First-principles data

methyl-terminated OSG (SiCOH) with Me/Si ≈ 0.33 (Si30C10O55H30 cell), reaction Si-CH3 + HCl → Si-Cl + CH4 of one molecule with one Si-CH3 bond, product state for one representative 1.83 Å Si–C bond, attacked Si initially coordinated by 3 O and 1 C, leaving C by 3 H and 1 Si at 109°, 111° and 112° to that bond; r2SCAN+rVV10 (remark: the glass is a bond-switching model); distance between the attacked Si and the Cl of the molecule: 2.03 angstrom
the aqueous conversion of [Co(NH2OH)2(H2O)4]²⁺ (octahedral, quartet, ligand bound by 1 O on N and 1 amine N, protonated at O on N and amine N) to [Co(NH2OH)2(H2O)3]²⁺ (trigonal bipyramidal, quartet, ligand bound by 2 O on N, protonated at amine N ×2), balanced by liquid water; ligand, in any protonation state: hydroxylamine; r2SCAN-D4/SMD//B3LYP-D4 with no outer waters (remark: not checked against measurements); standard Gibbs free energy change at 25 °C: 16.0 kJ/mol
reaction Al(CH3CH(CH2)CH3)2* + Co(tmeda)Cl2* → Al(CH3CH(CH2)CH3)2Cl* + Co(tmeda)Cl* on Al/Co-terminated CoAl(110), tmeda: tetramethylethylenediamine; r2SCAN+rVV10//rev-vdW-DF2 (remark: the same calculation in rev-vdW-DF2 missed its lab check; the energy of spin polarization is rev-vdW-DF2's; close to its periodic image, so may depend on the cell's size; no saddle, as the path falls straight to the products; the slab's lower magnetic state isn't used; the top lies below the separated reactants or products); forward barrier on the proposed reaction coordinate, measured from the reactants adsorbed apart from each other: -0.47 eV
hydroxylated α-Al2O3(0001), with 15.3 bridging OH per nm², recoil ejection of OH from the surface, kick along the outward normal to the group OH as a whole, which has 2 O-Al bonds to the surface and whose O lies 0.86 Å below the highest atom, 1.37 nm² cell at 0 K; r2SCAN molecular dynamics (remark: not checked against measurements; the fragment may still share charge with the slab where its flight was stopped; the threshold for a recoil of one of its atoms alone could be quite different); threshold recoil energy: 8.49 eV; recoil-threshold to frozen-atom-removal energy ratio: 1.26
the gas-phase dissociative electron attachment e⁻ + SnMe3(NMe2) → SnMe3 + NMe2⁻; ωB97M-V//ωB97X-D3(BJ) (remark: not checked against measurements); thermodynamic threshold (T = 0 K): 2.24 eV
RhCl2* → RhCl* + Cl* on Rh(111) precovered with 15.9 Si/nm², slab cell with a surface area of 1.01 nm²; rev-vdW-DF2 (remark: this method missed its lab check on clean surfaces' barriers; a bond is so stretched that an adsorbate may be little more than its pieces); Ea from the adsorbed reactant: 0.33 eV
aqueous cleavage of the Si-Cl bond of Si(OSiH3)(OH)2-Cl (a cluster model of SiO2 with leftover Cl) by water, model with 3 extra explicit waters, reacting directly in pure water without forming an adduct; B3LYP-D4/C-PCM (remark: this method missed its lab check); Gibbs free energy increase at 25 °C between the two points that define the ωB97M-V barrier: 43.8 kJ/mol
gas-phase dissociative electron attachment e⁻ + ReO3(OMe) → ReO3 + OCH3⁻; B2GP-PLYP-D3(BJ)//ωB97X-D3(BJ) (remark: not checked against measurements); thermodynamic threshold (T = 0 K): 2.89 eV
GaN, Al_Ga–v_Ga pair, in the lowest-energy configuration along its migration path; r²SCAN (remark: a rival form or path lies close; not checked against measurements); lowest principal value of the defect elastic dipole, q = -3, Fermi energy at the valence-band maximum (expansion positive): 0.5 eV; intermediate principal double-force moment of the defect (elastic dipole, positive = expansive), charge -3, Fermi level at the top of the valence band: 0.7 eV; largest principal elastic dipole component, q = -3, Fermi level referenced to and set at the VBM (positive sign for lattice dilation): 7.1 eV
H-terminated Ge(100)-(2×1) (one H per dimer atom), band of the Ge-H stretch of GeH bonded to three Ge (one mode per cell) at the reacting site after the step Ge-H* + HfCl4 → Ge-HfCl3* + HCl, 1.3 nm² per periodic cell; rev-vdW-DF2 (remark: the product may have lower forms); d_avg of the bonds involved in the stretching mode: 1.560 angstrom
HCOOH adsorption complex on OH-covered amorphous HfO2, with 6.7 OH groups/nm², coverage 0.84 per nm², reacted: split into CHO2 (on Hf) and H (on O), 1 O-H bond opened; HSE06-D3//r2SCAN+rVV10 (remark: not checked against measurements; one small patch, and a learned potential made the glass; other products may be lower); reaction energy for chemisorption from the gas, with reaction at the surface (negative = exothermic): -1.29 eV
GaInZnO4 (space group R3m, no. 160), point defect Mg_In, ordered model, q = +1, n_def = 1×10²⁰ cm⁻³, without phonon-carrier scattering; PBEsol (partly with r2SCAN force constants) + T-matrix and Boltzmann transport (remark: the same calculation in r2SCAN missed its lab check on dopants that give free carriers; the defect's scattering is probably a little low; the real, disordered material conducts heat much less well); 300 K lattice thermal conductivity k⊥c: 18.5 W/m·K; c-axis lattice thermal conductivity κL at 300 K: 14.8 W/m·K
reactant complex of the gas-phase reaction Al(CH3CH(CH3)O)(CH3)2 + SiF(OSiH3)3 → Al(CH3)2F + Si(OSiH3)3(OCH(CH3)2), singlet; second reactant: a molecular model of a fluoride; surface modeled: silica; PW6B95-D3(BJ)//ωB97X-D3(BJ) (remark: not checked against measurements); 298 K enthalpy referenced to the isolated reactants: -123.3 kJ/mol
otherwise hydrogen-terminated Si(110) surface, reaction GeH3SiH3(g) → GeH2SiH3* + H* (dissociative adsorption) at two bonded surface atoms (bare Si and bare Si), A_cell = 1.25 nm²; r2SCAN+rVV10; vibrational zero-point contribution to the energy barrier from the adsorbed state: -0.01 eV; zero-point correction to ETS − E(separated reactants): 0.00 eV; zero-point vibrational energy (ZPVE) correction to the adsorption energy prior to reaction: 0.02 eV; zero-point correction to the reaction energy (from the separated reactants to the product): 0.06 eV
isolated neutral He–Sc diatomic system, lowest-energy state found, μ > 0 for Sc(δ+) polarity; scalar-relativistic r2SCAN; permanent dipole moment (PDM) at R = 3.25 Å: -0.54 D; permanent dipole moment (PDM) at R = 3.5 Å: -0.38 D
polar orthorhombic (Pca21) ZrO2 with Mg on 3.12% of the cation sites and compensating vacancies on 1.56% of the O sites, clamped to the polar phase's (001) plane at -2% biaxial strain, in its own lowest orientation, one quasi-random Zr31MgO63 cell; GGA-PBEsol (remark: not checked against measurements); energy above the polar Pca2_1 film: -23.4 meV per formula unit
unsupported 6-cation-layer ZrO2 (110) slab cleaved from the tetragonal P42/nmc phase, Miller indices based on a 3.6 × 3.6 × 5.2 Å unit cell, each surface carrying 2 extra O in peroxide form per 26 Å² cell; HSE06 on r2SCAN+rVV10 geometries (remark: not checked against measurements; the k-mesh can miss a band edge); ionization energy averaged over both surfaces: 7.94 eV; electron affinity averaged over both surfaces: 3.41 eV; calculated Eg (counting any surface states): 4.53 eV
zinc-blende GaAs (space group F-43m), B on As's site, charge 0, atom: Ga with 1 B at 2.09 Å and 3 As at 2.49 to 2.51 Å, 2.1 Å from the defect; HSE06 ΔSCF on r2SCAN geometries (remark: such values missed their lab check, which had only other elements; one k-point can split like atoms by about 0.3 eV); Ga 2p core-level shift relative to the perfect crystal: -0.40 eV
exchange reaction TaBr5(g) + SiH2Cl2(g) → TaHBr4(g) + SiHBrCl2(g); transition-state theory with Eckart tunneling on ωB97M-V//ωB97X-D3(BJ) (remark: not checked against measurements); base-10 logarithm of the limiting high-pressure rate constant k∞ in cm³ molecule⁻¹ s⁻¹ at 100 °C: -24.8; base-10 logarithm of the limiting high-pressure rate constant k∞ in cm³ molecule⁻¹ s⁻¹ at 200 °C: -22.8; base-10 logarithm of the limiting high-pressure rate constant k∞ in cm³ molecule⁻¹ s⁻¹ at 300 °C: -21.4; base-10 logarithm of the limiting high-pressure rate constant k∞ in cm³ molecule⁻¹ s⁻¹ at 400 °C: -20.5
amorphous indium gallium zinc oxide with an atomic ratio of In:Ga:Zn = 3:1:2, O atom (bonded to 1 In and 3 Zn; 2.80 Å from the defect) at an O vacancy (charge +2; the missing O was bonded to 1 In, 1 Ga and 2 Zn; nearest metals Ga at 1.9 Å, In at 2.4 Å, Zn at 2.4 Å, Zn at 2.9 Å and Zn at 3.0 Å); LAK on r2SCAN geometries (remark: such values missed their lab check; a learned potential made the glass; includes a lasting rearrangement of the glass); ¹⁷O quadrupole coupling C_Q (eQV_zz/h): -2.51 MHz
thermal ALD of WSi2 on Si-terminated tetragonal WSi2(112) from WF6, then SiH3Cl, doses: 10 Pa for 2 s then 100 Pa for 10 s, with 5 s purges; a mean-field microkinetic model on rev-vdW-DF2 (worse than guessing on published processes) (remark: this model missed its lab check; some by-products' volatility is assumed; saturation is unsure, as dense layers rebuild the surface; self-limited growth; the amount may depend on the film's assumed reach); net Si gain per ALD cycle at a substrate temperature of 400 °C: 11 atoms/nm²; net W gain per ALD cycle at a substrate temperature of 400 °C: 5.7 atoms/nm²
the gas-phase dissociative electron attachment e⁻ + MoCl3 → MoCl2 + Cl⁻; ωB97M-V//ωB97X-D3(BJ) (remark: not checked against measurements); thermodynamic threshold (T = 0 K): 0.35 eV
LaF3(0001), reaction La* + 3 F* + 3 CH4(g) → La vacancy + La(CH3)3(g) + 3 HF(g) at a top La atom (originally bonded to 9 F), 1.33 nm² slab cell; HSE06-D3(BJ)//r2SCAN+rVV10 (remark: r2SCAN+rVV10 missed its lab check on which materials etch); ΔE_rxn per atom removed (overall reaction): 14.07 eV
gas-phase oxidative addition Ir(Me-amd)(CO)2 + H2 → IrH2(Me-amd)(CO)2, Me-amd: N,N'-dimethylacetamidinate; PBE0-D3(BJ)//ωB97X-D3(BJ) (remark: the same calculation in ωB97M-V missed its lab check on activation energies); enthalpy of the singlet transition state relative to the separated reactants at 298 K: 70.0 kJ/mol